DFT results

crystal & case & method & remark & result \\
\hline
hydroxylated monoclinic HfO2(-111) surface (2.3 terminal OH/nm², 2.3 bridging OH/nm²) & O atom (in CH3O3S; bonded to S, and to Hf of the surface; one of 2 alike) of the adsorbed product of the step OH* + MeSO3H → O3SMe* + H2O, surface coverage 0.76 nm⁻² & HSE06 ΔSCF on r2SCAN+rVV10 geometries & not checked against measurements; the product may have lower forms & core-level O 1s binding-energy shift (relative to O bonded to S in gaseous MeSO3H) -0.93 eV \\
m-HfO2(010) with TiN(001) top and bottom electrodes and 3.7 additional O atoms per nm² & O atom (bonded to 1 Ti at 1.94 Å and 2 Hf at 2.02 to 2.29 Å; 5.2 Å from the defect's centre; 2.0 Å into the monoclinic HfO2(010) from the electrode's outer plane) at an O vacancy (4.3 Å into the monoclinic HfO2(010) from the electrode's outer plane) in a stack & PBEsol ΔSCF on r2SCAN geometries & atoms' shifts narrowly missed their lab check; one small model of the interface; includes a wider rearrangement of the stack & core-level O 1s binding-energy shift (relative to the same atom without the defect) 0.39 eV; initial-state part of the O 1s shift (relative to the same atom without the defect) 0.25 eV; final-state (screening) part of the O 1s shift (relative to the same atom without the defect) 0.14 eV \\